Calculated properties

With rev-vdW-DF2//r2SCAN+rVV10, we obtain for the reaction Ru(chd)(CO)3 → Ru(chd)(CO)2* + CO (Ru(chd)(CO)3 = tricarbonyl(1,3-cyclohexadiene)ruthenium) on hydroxylated monoclinic ZrO₂(1̄11) with 4.5 bridging OH nm⁻² (1.33 nm² cell) (remark: r2SCAN+rVV10 missed its lab check on barriers) an E_TS − E_IS, with the adsorbed state as initial state (IS) of 1.32 eV and a ΔE‡ relative to the separated reactants of 0.66 eV.
With scalar-relativistic Hartree-Fock, we obtain for an isolated system of one neutral potassium atom and one neutral barium atom (lowest electronic state found, classical scattering by the repulsive part of the potential, by centre-of-mass energy) (remark: not checked against measurements) a σ_MT(E = 100 eV) of 5.43 Å², a σ_MT(E = 300 eV) of 3.08 Å², a σ_MT(E = 1000 eV) of 1.48 Å² and a σ_MT(E = 3000 eV) of 0.726 Å².
With r2SCAN+rVV10//rev-vdW-DF2, we obtain for atomic N adlayer on Al/Ni-terminated NiAl(110) (0.94 nm² cell) (remark: not checked against measurements; lies above a mixture of thinner and denser layers in rev-vdW-DF2) a mean formation energy per adsorbate at 4.3 per nm², against N₂(g) of -0.19 eV.
With scalar-relativistic ωB97M-V, we obtain for an isolated pair of neutral Ar and Au atoms (lowest electronic state found, relative to the separate atoms) (remark: not checked against measurements) a pair potential V(r) at r = 1.3 Å of 42.58 eV, a pair potential V(r) at r = 1.4 Å of 28.18 eV, a pair potential V(r) at r = 1.5 Å of 18.62 eV, a pair potential V(r) at r = 1.6 Å of 12.28 eV, a pair potential V(r) at r = 1.8 Å of 5.367 eV and a pair potential V(r) at r = 2 Å of 2.410 eV.
With LAK, we obtain for ScPdGa in Pnma (r2SCAN structure, axes b < a < c) a ballistic conductance per unit area across the (111) plane of 0.591 ×10¹⁵ S/m².
With transition-state theory on rev-vdW-DF2//r2SCAN+rVV10, we obtain for the reaction [C5H14NSi]* + AlMe3 → Me* + [C5H14NSi]AlMe2* (AlMe3 = trimethylaluminium) at a full inhibitor layer of (dimethylamino)trimethylsilane (bound by SiMe3(NMe2) → SiC5H14N* + ½ H2; 1.9 per nm²) on clean Ru(0001) surface (1.57 nm² cell, gas at 10 Pa) (remark: not checked against measurements; an unconfirmed saddle; with estimated vibrations) a log10 k_fwd (k_fwd in s⁻¹, adsorbed reactant) at 250 °C of -0.8.
Calculations on Si₂H₆_ad → SiH₃SiH₂_ad + H_ad on IrSi (011) (Si-terminated, axes b < a < c) with RPBE//rev-vdW-DF2 (remark: not checked against measurements; an adsorbate has partly split) yield a reaction energy with each species adsorbed separately of -1.81 eV.
With r2SCAN meta-GGA, we obtain for a Zn atom (neighbours O at 1.82, 1.90 and 2.18 Å; nearest metal Ga at 2.75 Å; 1.68 Å from the defect) at an O vacancy (charge +1; the missing O was bonded to 1 In, 1 Ga and 1 Zn; nearest metals Zn at 1.7 Å, Ga at 2.1 Å, In at 2.5 Å, Ga at 3.2 Å and Ga at 3.5 Å) in a-InGaZnO₄ model prepared by cooling at 270 K/ps (remark: a learned potential made the glass; this form is never the stable one in HSE06) a l = 0 component of the spin population in the atom's PAW augmentation sphere of 0.025 electrons, a p-orbital spin population in the atom's PAW sphere of 0.044 electrons and a d component of the site-projected spin magnetisation (PAW sphere) of 0.019 electrons.
Calculations on W impurity at the Σ9 (221)[11̄0] symmetric tilt grain boundary in body-centered cubic Mo (substituting for Mo 2.7 Å from the boundary plane, one solute atom per 0.89 nm²) with r2SCAN meta-GGA (remark: this method missed its lab check) yield a segregation energy relative to a substitutional site in bulk Mo (negative = favorable segregation) of 0.06 eV.
Calculations on a Ga(Cu) center in khatyrkite (copper dialuminide) with r2SCAN meta-GGA (remark: not checked against measurements) yield a V_rel of 6.8 Å^3, a rate of change of formation energy with (001) in-plane biaxial tensile strain of -42 meV/% and a strain derivative of the defect formation energy under uniaxial tension along [100] of -13 meV/%.
With DFT (PBEsol), we obtain for vacancy-compensated Cd-doped Pca2₁ Hf₀.₅Zr₀.₅O₂, Cd on 6.25% of cation sites and vacancies on 3.12% of O sites (stress-free, one quasi-random Hf15Zr15Cd2O62 cell) (remark: not checked against measurements) a bulk modulus (Voigt–Reuss–Hill average) of 202 GPa and a modulus of rigidity (Hill average) of 93 GPa.
With rev-vdW-DF2, we obtain for c-C5H5(a) + O(a) → c-[CCHCHCHCH](a) + OH(a) on Ir(111) a breaking C-H bond distance at the TS of 1.52 Å, a d_TS(H-O), forming bond of 1.18 Å, a TS imaginary mode frequency with a frozen slab (absolute value) of 1236 cm^-1, a total net Bader charge of the adsorbed species in the TS geometry of -0.72 e and a ZPE correction to the forward barrier of -0.16 eV.